## α-In2Se3-type In2Se2Te QL, atomic order Se-In-Se-In-Te (bottom first), relaxed from a polar start, tetrahedral metal below and octahedral metal above
r2SCAN+rVV10 results
remark: not checked against measurements; rough, as the gap is nearly or fully closed; another form is lower than the polar one
thickness d (outermost atomic plane to outermost atomic plane): 6.87 angstrom
middle-anion height above the mean metal plane: 0.436 angstrom
out-of-plane 2D polarization (positive upward): -8.76 pC/m
electrostatic potential step ΔV (upper minus lower vacuum): -0.989 V